First-principles data

crystal & space group & functional & result \\
\hline
Ba3SrAsSe2I & Pm & PET-OMat-S+D3(BJ) (machine-learned potential) & Voigt–Reuss–Hill shear modulus 19.63 GPa; VRH Young's modulus 49.43 GPa; maximum zone-centre phonon frequency ω$_{max}$ of the modelled cell 152.5 cm-1; energy relative to the composition-weighted average of Ba$_4$AsSe$_2$I and Sr$_4$AsSe$_2$I in their P2/m forms 10.44 meV per atom; polycrystalline Poisson's ratio ν (Hill average) 0.259; polycrystalline longitudinal sound velocity 3.521 km/s \\
S$_3$Si$_2$Te & C2 & PET-MAD-S 1.6 (machine-learned potential) & Voigt–Reuss–Hill shear modulus 18.29 GPa; VRH Young's modulus 44.97 GPa; maximum zone-centre phonon frequency ω$_{max}$ of the modelled cell 514.3 cm-1; energy relative to the composition-weighted average of SiS$_2$ and SiTe$_2$ in their I$\bar{4}$2d forms 30.34 meV per atom; polycrystalline Poisson's ratio ν (Hill average) 0.230; polycrystalline longitudinal sound velocity 4.143 km/s \\
At$_2$Zn & P4$_2$/nmc & PET-MAD-S 1.6+D3(BJ) (machine-learned potential) & Voigt–Reuss–Hill shear modulus 7.64 GPa; VRH Young's modulus 20.40 GPa; C11 39.69 GPa; C12 8.94 GPa; C13 16.33 GPa; C33 25.27 GPa \\
Ba2SbCl & R-3m & PET-OMAD-S (machine-learned potential) & Voigt–Reuss–Hill shear modulus 12.86 GPa; VRH Young's modulus 32.50 GPa; C11 46.40 GPa; C12 21.52 GPa; C13 14.96 GPa; C33 24.74 GPa \\
Ba4Ga4Al3Si & I-42m & MACE-MPA-0 (machine-learned potential) & Voigt–Reuss–Hill shear modulus 17.30 GPa; VRH Young's modulus 42.94 GPa; maximum zone-centre phonon frequency ω$_{max}$ of the modelled cell 225.9 cm-1; energy relative to the composition-weighted average of BaGaAl and BaGaSi in their P4/nmm forms 10.92 meV per atom; polycrystalline Poisson's ratio ν (Hill average) 0.241; polycrystalline longitudinal sound velocity 3.319 km/s \\
AgInPbS$_3$ & Cm & PET-OMat-S (machine-learned potential) & Voigt–Reuss–Hill shear modulus 7.24 GPa; VRH Young's modulus 20.43 GPa; polycrystalline Poisson's ratio ν (Hill average) 0.410; polycrystalline longitudinal sound velocity 3.022 km/s; isotropic aggregate V$_S$ 1.181 km/s; θ$_D$ from elastic constants 131.2 K \\
BaHfAs2O8 & C2/m & MACE-MPA-0 (machine-learned potential) & Voigt–Reuss–Hill shear modulus 32.57 GPa; VRH Young's modulus 80.90 GPa; polycrystalline Poisson's ratio ν (Hill average) 0.242; polycrystalline longitudinal sound velocity 4.413 km/s; isotropic aggregate V$_S$ 2.575 km/s; θ$_D$ from elastic constants 332.5 K \\
Al$_2$Ga$_2$P$_3$Sb & Amm2 & GFN1-xTB (tight binding) & Voigt–Reuss–Hill shear modulus 33.41 GPa; VRH Young's modulus 86.25 GPa; polycrystalline Poisson's ratio ν (Hill average) 0.291; theoretical Vickers hardness (H$_v$, empirical model) 5.045 GPa; polycrystalline longitudinal sound velocity 5.531 km/s; isotropic aggregate V$_S$ 3.004 km/s \\
Cd$_3$MgS$_7$Zn$_3$ & R3m & PET-OMat-S (machine-learned potential) & Voigt–Reuss–Hill shear modulus 22.80 GPa; VRH Young's modulus 60.48 GPa; C11 91.43 GPa; C12 40.55 GPa; C13 37.70 GPa; C33 108.7 GPa \\
Ga$_3$Si$_2$Sr$_3$Zn & P$\bar{6}$2m & MACE-MPA-0 (machine-learned potential) & Voigt–Reuss–Hill shear modulus 20.10 GPa; VRH Young's modulus 51.78 GPa; C11 59.43 GPa; C12 34.59 GPa; C13 22.34 GPa; C33 91.21 GPa \\
Ge$_2$Ni & Pnnm & PET-OMat-S (machine-learned potential) & Voigt–Reuss–Hill shear modulus 34.03 GPa; VRH Young's modulus 91.80 GPa; polycrystalline Poisson's ratio ν (Hill average) 0.349; polycrystalline longitudinal sound velocity 4.527 km/s; isotropic aggregate V$_S$ 2.182 km/s; θ$_D$ from elastic constants 291.0 K \\
Ta2HfSiC4 & P3m1 & MACE-MPA-0 (machine-learned potential) & Voigt–Reuss–Hill shear modulus 39.98 GPa; VRH Young's modulus 111.0 GPa; C11 236.1 GPa; C12 135.7 GPa; C13 120.5 GPa; C33 255.9 GPa \\